## NaIrS2 [R-3m, no. 166]
r2SCAN+rVV10 results
volume per atom: 17.5 Å^3/atom